First-principles data

At the HSE06 ΔSCF on r²SCAN+rVV10 geometries level, a surface Ge atom (bonded to 3 Ge, and to N of the adsorbate; 0.7 Å below the adsorbate-free surface's top heavy atom) beside intact adsorbed N2H4 on Ge(100)-p(2×2) (clean, buckled dimers) (coverage 0.78 per nm²) (remark: a 3p hole stands in for the 3d one) shows an EB(Ge 3d5/2) (adsorbate-free surface E_vac = 0, calibrated to one experimental line) of 34.23 eV and a Ge 3d5/2 core-level shift with respect to the substrate line of 0.41 eV.